Computed values

Formula, Symmetry, System, lab value, Theory, Remark, Result
B1 lead telluride, -, -, "density = 8.2379 g/cm³ (single crystal, 303.2 K), cohesive energy = 465 kJ/mol (heats of formation)", r²SCAN, -, density 7.96 g/cm³; energy above competing phases -297 meV/atom; cohesive energy 3.05 eV/atom
CdAs2, I4122, -, band gap = 1.0 eV (tetragonal), HSE, -, calculated least direct gap 1.50 eV; calculated band gap with spin-orbit coupling 0.92 eV
CsHf₄Lu₄O₁₆Rb₃, "C2/m, monoclinic", -, -, r²SCAN, -, density 6.55 g/cm³; energy above competing phases 89 meV/atom; cohesive energy 6.53 eV/atom
Ba3Cd4O7, C2/m, -, -, r²SCAN, -, shear modulus 41 GPa; Young's modulus 109 GPa
Y2MgAs2Te, P4/nmm, -, -, r²SCAN, -, density 5.26 g/cm³; energy above competing phases 43 meV/atom; cohesive energy 4.52 eV/atom; states at Fermi level 0.03 per eV per atom
As₇Ba₂I, "P2₁3, cubic", -, -, r²SCAN, -, density 5.00 g/cm³; energy above competing phases -21 meV/atom; cohesive energy 3.36 eV/atom
Br₈C₁₂KSc₈Ta₈, "P3̄m1, trigonal", -, -, r²SCAN, -, calculated band gap 0.00 eV
In₂₃MoS₆Se₃₀, "Cm, monoclinic", -, -, r2SCAN+rVV10, -, shear modulus 15 GPa; Young's modulus 40 GPa
GaIr₄Ta₃, "C2/m, monoclinic", -, -, LDA, -, net magnetic moment 0.00 μB per atom
Co₄MgSc₃Si₄, "Pm, monoclinic", -, -, r²SCAN, -, largest atomic moment 0.81 μB; magnetisation 0.00 T; size of the spin polarisation at Fermi level 0.00 %; lead of parallel spins over the best other order -27 meV per magnetic atom
Ba₇HfIn₄O₂₄Ta₄, "R3m, rhombohedral", -, -, r²SCAN, -, net magnetic moment 0.00 μB per atom
Al₂CaSe₄, "I4̄, tetragonal", -, -, r2SCAN+rVV10, -, bulk modulus 31 GPa
LiMg2ZnInO5, Cm, -, -, r²SCAN, -, calculated band gap 2.86 eV
K₃OSb(001) slab, "Cm, monoclinic", -, -, r2SCAN+rVV10, may be polar, surface energy 0.34 J/m²
EuTa7O19, P-6c2, -, -, r²SCAN, -, calculated band gap 0.66 eV
O₅PtZn₄, "P4₂/mmc, tetragonal", -, -, r²SCAN, -, calculated band gap 0.00 eV
ordered Ge₀.₂Si₀.₈, "I4₁/a, tetragonal", -, "Ge0.2Si0.8 (alloy, Fd-3m): Young's modulus = 141 GPa (polycrystal, n-type, ball milled, spark plasma sintered, nanoindentation)", r²SCAN, -, shear modulus 67 GPa; Young's modulus 161 GPa
Cd2SnGeN4, Pc, -, -, r2SCAN+rVV10, -, net magnetic moment 0.00 μB per atom
IrIn8Ga24P31, R3m, -, -, r2SCANh, -, formation energy -0.45 eV per atom
Bi₂In₄S₉, "P2₁/m, monoclinic", -, -, DD-r2SCANH with spin-orbit coupling, -, excess of the least direct gap over the band gap by DD-r2SCANH 0.03 eV
TcSi15N32, R-3, -, -, PBE0, -, volume 7.4 Å³ per atom
gadolinium scandate(121) slab, "Pnma, orthorhombic", -, -, r²SCAN, -, ionization potential 6.31 eV
CsPt₅SnTe₂, "Pmma, orthorhombic", -, -, r²SCAN, -, volume 23.6 Å³ per atom
HfN₂Y, "P4/mmm, tetragonal", -, -, r²SCAN, -, shear modulus 159 GPa; Young's modulus 383 GPa
GdBeScO4, Pnma, -, -, r²SCAN, -, shear modulus 72 GPa; Young's modulus 190 GPa
Ni26Bi15S16, P1, -, -, r2SCAN+rVV10, -, bulk modulus 72 GPa
C₆Zr₇, "R3̄, rhombohedral", -, -, r²SCAN, -, shear modulus 153 GPa; Young's modulus 363 GPa
rock-salt calcium selenide, -, "temperature: 300, carriers: holes, doping: 19", -, r²SCAN, -, "ratio of the best axis's peak power factor with holes at 300 K by AMSET to the worst axis's at that doping 1.0; peak figure of merit with holes at 300 K for an assumed lattice 0.29; holes' deformation potential 1.4 eV; electronic permittivity, as AMSET was given it 5.1"
garnet-type Na₃O₁₂Sc₂V₃, -, -, -, r²SCAN, -, volume 12.4 Å³ per atom
CoLiMnO₄, "P4₁22, tetragonal", -, -, r2SCANh, -, calculated least direct gap 2.92 eV; density 4.80 g/cm³; energy above competing phases -40 meV/atom
Mo₃Sc, "P3m1, trigonal", -, -, r²SCAN, -, bulk modulus 185 GPa
CuAl2Hf2N5, R-3m, (0001) surface, -, r²SCAN, -, surface energy 2.23 J/m²